Computed values

Crystal  Case  Theory  Remark  Thermodynamic charge-state transition energy (+1/-1) from the valence band top of GaN [eV]
nitrogen-vacancy–oxygen complex near the interface of Si3N4-capped polar GaN  Ga-face (0001) GaN/a-Si3N4 interface 1, 1.5 Å into the Si3N4  HSE06  one site in one model; the defect moves or rebonds away from this site; this method missed its lab check  2.62